Simulation summary

| compound | system | theory | remark | quadrupole coupling C_Q of ⁷¹Ga [MHz] |
|---|---|---|---|---|
| InGaZnO<sub>4</sub> in a low-density amorphous state at 5.53 g/cm³ | Ga atom (bonded to 4 O; 3.09 Å from the defect) at an O vacancy holding two H (charge 0; as two H on metals; the missing O was bonded to 1 In, 1 Ga and 1 Zn; nearest metals Zn at 2.6 Å, In at 2.6 Å, Ga at 2.7 Å, Zn at 2.9 Å and Zn at 3.2 Å) | HSE06 on r2SCAN geometries | such values missed their lab check; a learned potential made the glass | 12.9 |